Simulation summary

* calcium copper selenite in C2/c: r²SCAN+U net spin moment 0.00 μB per atom